Computed values

1. La2PbTiO6 (R-3): PBE+U (remark: without LO-TO splitting) highest zone-center phonon 619 cm-1
2. ordered Mg0.5Zn0.5O (R3m, #160): PET-OMAD-S (machine-learned potential) (remark: without LO-TO splitting) highest zone-center phonon 535 cm-1